Computed values

Formula & System & Functional & Remark & Result \\
\hline
amorphous In-Zn oxide (In:Zn = 1:5) & Zn atom (bonded to 4 O; to 5 O without the defect; 3.23 Å from the defect) at interstitial H (charge -1; as H on metal; nearest metals Zn at 1.6 Å, Zn at 1.7 Å, Zn at 2.9 Å, Zn at 3.2 Å and Zn at 3.2 Å) & LAK on r²SCAN geometries & such values missed their lab check; a learned potential made the glass; usually not the lowest form at this charge; includes a lasting rearrangement of the glass & ⁶⁷Zn quadrupolar coupling constant C_Q -20.3 MHz \\
amorphous Ga-Zn oxide (Ga:Zn = 1:2) & Zn atom (bonded to 4 O; 3.91 Å from the defect) at an O vacancy holding two H (charge +2; as one H on metal and a hydroxyl; the missing O was bonded to 1 Ga and 3 Zn; nearest metals Zn at 1.7 Å, Zn at 2.0 Å, Zn at 2.9 Å, Ga at 3.0 Å and Zn at 3.1 Å) & r²SCAN & such values missed their lab check; a learned potential made the glass; includes a lasting rearrangement of the glass & ⁶⁷Zn quadrupolar coupling constant C_Q 17.1 MHz; quadrupolar asymmetry parameter η$_Q$ 0.48 \\
a-In-Zn-O (cation ratio In:Zn = 1:2) & Zn atom (bonded to 3 O and 1 H; to 5 O without the defect; 1.71 Å from the defect) at an O vacancy holding one H (charge -1; as H on metal; the missing O was bonded to 1 In and 3 Zn; nearest metals Zn at 1.9 Å, Zn at 2.1 Å, In at 2.3 Å, Zn at 2.4 Å and Zn at 2.8 Å) & LAK on r²SCAN geometries & such values missed their lab check; a learned potential made the glass; it may ionize in a larger cell; metals trap two of the electrons, and in HSE06 such forms are almost never as stable as charge +1 & ⁶⁷Zn quadrupolar coupling constant C_Q -19.1 MHz \\
amorphous indium gallium zinc oxide with an atomic ratio of In:Ga:Zn = 1:1:4 & Zn atom (bonded to 5 O; 3.79 Å from the defect) at an O vacancy (charge 0; the missing O was bonded to 2 In and 2 Zn; nearest metals In at 1.5 Å, Zn at 1.8 Å, Zn at 2.2 Å, Ga at 3.0 Å and In at 3.1 Å) & r²SCAN & such values missed their lab check; a learned potential made the glass & ⁶⁷Zn quadrupolar coupling constant C_Q -27.5 MHz; quadrupolar asymmetry parameter η$_Q$ 0.41 \\
a-Ga-Zn-O (cation ratio Ga:Zn = 1:5) & Zn atom (bonded to 5 O; to 4 O without the defect; 2.73 Å from the defect) at interstitial H (charge -1; as a hydroxyl; nearest metals Zn at 2.4 Å, Zn at 2.6 Å, Zn at 2.7 Å, Zn at 2.7 Å and Zn at 2.7 Å) & r²SCAN & such values missed their lab check; a learned potential made the glass; metals trap two of the electrons, and in HSE06 such forms are almost never as stable as charge +1; includes a lasting rearrangement of the glass & ⁶⁷Zn quadrupolar coupling constant C_Q -11.2 MHz; quadrupolar asymmetry parameter η$_Q$ 0.25 \\
amorphous In-Ga-Zn oxide (In:Ga:Zn = 3:1:1) & Zn atom (bonded to 4 O; 3.26 Å from the defect) at interstitial H (charge -1; as a hydroxyl; nearest metals Ga at 2.5 Å, In at 2.6 Å, In at 2.7 Å, Zn at 2.8 Å and In at 2.8 Å) & HSE06 on r²SCAN geometries & such values missed their lab check; a learned potential made the glass; it may ionize in a larger cell; metals trap two of the electrons, and in HSE06 such forms are almost never as stable as charge +1 & ⁶⁷Zn quadrupolar coupling constant C_Q -27.8 MHz \\
amorphous In-Ga-Zn oxide (In:Ga:Zn = 2:1:3) & Zn atom (bonded to 4 O at 1.94 to 2.02 Å), defect-free, quenched sample 7 & HSE06 on r²SCAN geometries & such values missed their lab check; a learned potential made the glass & ⁶⁷Zn quadrupolar coupling constant C_Q -16.8 MHz \\
amorphous indium gallium zinc oxide with an atomic ratio of In:Ga:Zn = 4:1:1 & Zn atom (bonded to 4 O; 2.43 Å from the defect) at interstitial H (charge -1; as a hydroxyl; nearest metals Zn at 2.4 Å, In at 2.6 Å, In at 2.7 Å, In at 3.0 Å and In at 3.3 Å) & r²SCAN & such values missed their lab check; a learned potential made the glass; metals trap two of the electrons, and in HSE06 such forms are almost never as stable as charge +1; includes a lasting rearrangement of the glass & ⁶⁷Zn quadrupolar coupling constant C_Q 24.0 MHz; quadrupolar asymmetry parameter η$_Q$ 0.72 \\
amorphous In-Zn oxide (In:Zn = 2:1) & Zn atom (bonded to 4 O at 1.90 to 2.09 Å) (the lower in coupling of 2 such), defect-free, quenched sample 7 & r²SCAN & such values missed their lab check; a learned potential made the glass & ⁶⁷Zn quadrupolar coupling constant C_Q -24.9 MHz; quadrupolar asymmetry parameter η$_Q$ 0.27 \\
amorphous In-Zn oxide (In:Zn = 5:1) & Zn atom (bonded to 4 O; 3.41 Å from the defect) at an O vacancy with one H 3.4 Å away (charge -1; as H on metal; the missing O was bonded to 3 In and 1 Zn; the metals nearest to the vacant site are In at 1.7 Å, In at 2.0 Å, In at 2.4 Å, In at 2.5 Å and Zn at 3.7 Å) & LAK on r²SCAN geometries & such values missed their lab check; a learned potential made the glass; the structure isn't a minimum in HSE06; it may ionize in a larger cell; metals trap two of the electrons, and in HSE06 such forms are almost never as stable as charge +1 & ⁶⁷Zn quadrupolar coupling constant C_Q 23.1 MHz \\
amorphous Ga-Zn oxide (Ga:Zn = 1:1) & Zn atom (bonded to 4 O at 1.91 to 2.15 Å), defect-free, quenched sample 3 & r²SCAN & such values missed their lab check; a learned potential made the glass & ⁶⁷Zn quadrupolar coupling constant C_Q 26.8 MHz; quadrupolar asymmetry parameter η$_Q$ 0.61 \\
amorphous In-Ga-Zn oxide (In:Ga:Zn = 3:2:1) & Zn atom (bonded to 4 O; 3.59 Å from the defect) at an O vacancy (charge +2; the missing O was bonded to 1 In, 1 Ga and 1 Zn; nearest metals Ga at 2.2 Å, In at 2.5 Å, Zn at 2.6 Å, In at 3.1 Å and Ga at 3.5 Å) & LAK on r²SCAN geometries & such values missed their lab check; a learned potential made the glass & ⁶⁷Zn quadrupolar coupling constant C_Q 16.3 MHz \\
a-Ga-Zn-O (cation ratio Ga:Zn = 5:1) & Zn atom (with a share of the trapped electrons; neighbours O at 1.93, 2.03 and 2.07 Å; nearest metal Ga at 2.48 Å; 1.55 Å from the defect) at an O vacancy holding one H (charge -1; as H on metal; the missing O was bonded to 2 Ga and 2 Zn; nearest metals Zn at 1.6 Å, Ga at 1.8 Å, Ga at 2.1 Å, Zn at 2.2 Å and Ga at 3.2 Å) & LAK on r²SCAN geometries & such values missed their lab check; a learned potential made the glass; metals trap two of the electrons & ⁶⁷Zn quadrupolar coupling constant C_Q -21.6 MHz; quadrupolar asymmetry parameter η$_Q$ 0.80 \\
amorphous indium gallium zinc oxide with an atomic ratio of In:Ga:Zn = 1:3:6 & Zn atom (bonded to 4 O; 2.59 Å from the defect) at interstitial H (charge +1; as a hydroxyl; nearest metals Zn at 2.5 Å, Zn at 2.5 Å, Zn at 2.6 Å, Ga at 3.1 Å and In at 3.6 Å) & HSE06 on r²SCAN geometries & such values missed their lab check; a learned potential made the glass; includes a lasting rearrangement of the glass & ⁶⁷Zn quadrupolar coupling constant C_Q 15.7 MHz \\
a-Ga-Zn-O (cation ratio Ga:Zn = 2:1) & Zn atom (bonded to 4 O; 3.00 Å from the defect) at interstitial H (charge -1; as H on metal; nearest metals Ga at 1.6 Å, Ga at 2.7 Å, Zn at 3.0 Å, Zn at 3.0 Å and Ga at 3.1 Å) & LAK on r²SCAN geometries & such values missed their lab check; a learned potential made the glass; usually not the lowest form at this charge & ⁶⁷Zn quadrupolar coupling constant C_Q 13.5 MHz \\
amorphous indium gallium zinc oxide with an atomic ratio of In:Ga:Zn = 3:1:2 & Zn atom (bonded to 6 O; 3.64 Å from the defect) at an O vacancy holding one H (charge +1; as H on metal; the missing O was bonded to 1 In and 2 Zn; nearest metals Zn at 1.9 Å, Zn at 2.0 Å, In at 2.1 Å, In at 3.3 Å and Ga at 3.4 Å) & LAK on r²SCAN geometries & such values missed their lab check; a learned potential made the glass & ⁶⁷Zn quadrupolar coupling constant C_Q 14.0 MHz \\
a-In-Zn-O (cation ratio In:Zn = 1:3) & Zn atom (bonded to 4 O; 2.30 Å from the defect) at interstitial H (charge +1; as a hydroxyl; nearest metals Zn at 2.2 Å, Zn at 2.3 Å, Zn at 2.5 Å, Zn at 2.7 Å and Zn at 2.7 Å) & LAK on r²SCAN geometries & such values missed their lab check; a learned potential made the glass; the sign means little, as η is near 1 & ⁶⁷Zn quadrupolar coupling constant C_Q -17.1 MHz \\
a-In-Zn-O (cation ratio In:Zn = 1:1) & Zn atom (neighbours O at 2.01, 2.03 and 2.07 Å; H at 1.73 Å; nearest metal Zn at 3.06 Å; 1.73 Å from the defect) at an O vacancy holding one H (charge -1; as H on metal; the missing O was bonded to 1 In and 2 Zn; nearest metals Zn at 1.7 Å, In at 1.9 Å, Zn at 2.0 Å, Zn at 3.1 Å and Zn at 3.4 Å) & r²SCAN & such values missed their lab check; a learned potential made the glass; it may ionize in a larger cell; metals trap two of the electrons, and in HSE06 such forms are almost never as stable as charge +1 & ⁶⁷Zn quadrupolar coupling constant C_Q 15.0 MHz; quadrupolar asymmetry parameter η$_Q$ 0.82 \\
amorphous In-Ga-Zn oxide (In:Ga:Zn = 5:1:3) & Zn atom (bonded to 4 O at 1.95 to 2.10 Å), defect-free, quenched sample 6 & r²SCAN & such values missed their lab check; a learned potential made the glass & ⁶⁷Zn quadrupolar coupling constant C_Q 18.3 MHz; quadrupolar asymmetry parameter η$_Q$ 0.38 \\
amorphous InGaZnO$_4$ quenched at 3 K/ps & Zn atom (neighbours O at 1.97, 2.03 and 2.05 Å; H at 1.62 Å; nearest metal Zn at 2.77 Å; 1.62 Å from the defect) at an O vacancy with one H 2.2 Å away (charge -1; as H on metal; the missing O was bonded to 2 Ga and 1 Zn; the metals nearest to the vacant site are Ga at 1.6 Å, Ga at 1.6 Å, Zn at 2.1 Å, Ga at 3.2 Å and Zn at 3.4 Å) & LAK on r²SCAN geometries & such values missed their lab check; a learned potential made the glass; metals trap two of the electrons, and in HSE06 such forms are almost never as stable as charge +1 & ⁶⁷Zn quadrupolar coupling constant C_Q -22.7 MHz; quadrupolar asymmetry parameter η$_Q$ 0.70 \\
amorphous In-Ga-Zn oxide (In:Ga:Zn = 5:1:6) & Zn atom (bonded to 4 O and 1 H; to 5 O without the defect; 1.68 Å from the defect) at an O vacancy with one H 2.5 Å away (charge -1; as H on metal; the missing O was bonded to 2 In and 2 Zn; the metals nearest to the vacant site are In at 1.6 Å, In at 1.9 Å, In at 2.5 Å, Zn at 2.5 Å and Zn at 2.8 Å) & HSE06 on r²SCAN geometries & such values missed their lab check; a learned potential made the glass; it may ionize in a larger cell; metals trap two of the electrons, and in HSE06 such forms are almost never as stable as charge +1; includes a lasting rearrangement of the glass & ⁶⁷Zn quadrupolar coupling constant C_Q 12.4 MHz \\
amorphous In-Ga-Zn oxide (In:Ga:Zn = 1:2:1) & Zn atom (bonded to 4 O; 4.00 Å from the defect) at an O vacancy holding one H (charge -1; as H on metal; the missing O was bonded to 2 In and 1 Ga; nearest metals Zn at 1.6 Å, Ga at 1.7 Å, In at 2.3 Å, In at 2.5 Å and In at 3.7 Å) & r²SCAN & such values missed their lab check; a learned potential made the glass; metals trap two of the electrons, and in HSE06 such forms are almost never as stable as charge +1 & ⁶⁷Zn quadrupolar coupling constant C_Q 11.4 MHz; quadrupolar asymmetry parameter η$_Q$ 0.24 \\
amorphous indium gallium zinc oxide with an atomic ratio of In:Ga:Zn = 1:4:1 & Zn atom (bonded to 4 O at 1.90 to 2.00 Å), defect-free, melt-quenched sample 6 & r²SCAN & such values missed their lab check; a learned potential made the glass & ⁶⁷Zn quadrupolar coupling constant C_Q -13.4 MHz; quadrupolar asymmetry parameter η$_Q$ 0.73 \\
amorphous indium gallium zinc oxide with an atomic ratio of In:Ga:Zn = 2:1:2 & Zn atom (bonded to 4 O; 3.70 Å from the defect) at an O vacancy holding two H (charge 0; as two H on metals; the missing O was bonded to 1 In, 1 Ga and 1 Zn; nearest metals Ga at 1.7 Å, Zn at 2.1 Å, In at 2.2 Å, Zn at 3.4 Å and Ga at 3.5 Å) & r²SCAN & such values missed their lab check; a learned potential made the glass & ⁶⁷Zn quadrupolar coupling constant C_Q 20.1 MHz; quadrupolar asymmetry parameter η$_Q$ 0.57 \\